DFT results

When K₂Si₂O₅ in #56 is calculated with hybrid DFT (HSE06), the scattering efficiency of the strongest Raman line above 50 cm⁻¹ in HSE06 is 10.0 10⁻⁹ per cm and steradian, the scattering efficiency of all the Raman lines above 50 cm⁻¹, longitudinal ones aside, in HSE06 is 54.7 10⁻⁹ per cm and steradian, the share of the strongest Raman line in the spectrum's area, in HSE06 is 18 % and the highest vibration at Γ, without the longitudinal shift, in HSE06 is 1174 cm⁻¹. When weberite-type Y₃TaO₇ in #20 is calculated with hybrid DFT (HSE06), the scattering efficiency of the strongest Raman line above 50 cm⁻¹ in HSE06 is 67.1 10⁻⁹ per cm and steradian, the scattering efficiency of all the Raman lines above 50 cm⁻¹, longitudinal ones aside, in HSE06 is 399.9 10⁻⁹ per cm and steradian, the share of the strongest Raman line in the spectrum's area, in HSE06 is 17 % and the highest vibration at Γ, without the longitudinal shift, in HSE06 is 907 cm⁻¹.